Computed values

With r²SCAN, we obtain for the L10 TiAl(101) / 2.9 O atoms per nm² / L10 TiAl(101) junction (stacking from bottom to top, close-packed rows parallel, leads aligned) (remark: this method missed its lab check; an idealized interface) a W_sep at the weakest cut of 2.96 J m-2.